RPBE on r2SCAN geometries gives Rh on Si's site in Mo3Si [Pm-3n] (rich limits set by the pure elements or spontaneous vacancies, ignoring other compounds) (remark: not checked against measurements) a solution energy (Mo-rich, Rh from bulk Rh) of -0.04 eV and a solution energy (Si-rich, Rh from bulk Rh) of 1.19 eV.
HSE06 on r2SCAN geometries predicts that S on Ge's site at the perfect screw dislocation in Ge [Fd-3m] (Burgers vector 1/2⟨110⟩, line along ⟨110⟩, core structure: glide set, reconstructed with a double period, one defect per 16.1 Å of line) (remark: not checked against measurements; an electronic state is unsure) has a most stable charge state (at the core, Fermi level 48% of the way up the gap) of 0.00 e, a most stable charge state (in the bulk, Fermi level 48% of the way up the gap) of 1 e, a transition level above the bulk valence band (+2/+1, in the bulk) of 0.33 eV and a transition level above the bulk valence band (+1/0, in the bulk) of 0.44 eV.
DD-RSH-CAM predicts that Mo on Zn's site in Zn2SnO4 [P4122] (on the 4a site with 6 O neighbours at a mean 2.13 Å) (remark: a lower state may be missing) has an emission width at 300 K (electron capture at charge +3) of 0.74 eV.
TASK on r2SCAN+rVV10 geometries gives a shorted capacitor of polar (Pca21) HfO2 (001) between Mo(110) electrodes (8 cation planes thick, bcc Mo strained to fit the film, abrupt single-domain model, polarization counted from cubic fluorite, with 1 O added for each outermost cation at its top interface) (remark: not checked against measurements; such voltages were far off in lab checks, mostly with the wrong sign) a built-in voltage (top electron barrier minus bottom, at zero displacement field) of 0.08 V.